First-principles data

Y3H2Te3 (space group R-3m, rhombohedral)
functional: r2SCAN+rVV10
net magnetization: 0.00 μB/atom

InCa2Sr2Sb (space group P21/m, monoclinic)
functional: r2SCAN+rVV10
net magnetization: 0.00 μB/atom

PtPr2Si3 (space group P6/mmm, hexagonal)
functional: r2SCAN+rVV10
remark: 4f moments left out
net magnetization: 0.00 μB/atom

ZnBeSe4C4N4 (space group I-4, tetragonal)
functional: r²SCAN
net magnetization: 0.00 μB/atom

Sr3O(O2)2 (space group Immm)
functional: r²SCAN
net magnetization: 0.00 μB/atom

AgTe3 (space group Im-3m, cubic)
functional: optB86b-vdW
net magnetization: 0.00 μB/atom

TcTi3H4 (space group P4/mmm, tetragonal)
functional: r²SCAN
net magnetization: 0.00 μB/atom

AlGaO3 (space group R-3, rhombohedral)
functional: HSE
net magnetization: 0.00 μB/atom

ScLuNa2O4 (space group R-3m, rhombohedral)
functional: r²SCAN
net magnetization: 0.00 μB/atom

ThBaTe4 (space group C2/m, monoclinic)
functional: r2SCAN+rVV10
net magnetization: 0.00 μB/atom

K2CaSiO4 (space group I-4)
functional: DFT-LDA
net magnetization: 0.00 μB/atom

Hf2PtN2I4 (space group C2/m, monoclinic)
functional: r2SCAN+D4
net magnetization: 0.00 μB/atom

Ba3Ni4P4H2 (space group I4/mmm)
functional: r²SCAN
net magnetization: 0.00 μB/atom

Be2IrLi (space group Fm-3m, cubic)
functional: r²SCAN
net magnetization: 0.00 μB/atom

BeCsI3 (space group Immm, orthorhombic)
functional: r2SCAN+rVV10
net magnetization: 0.00 μB/atom

AgPdMg (space group P4mm, tetragonal)
functional: r²SCAN
net magnetization: 0.00 μB/atom